First-principles data

NaAuC2N2 (R-3), 10 GPa by r²SCAN (remark: doubtful) -> reciprocal of the direction-averaged inverse hole effective mass 0.085 m₀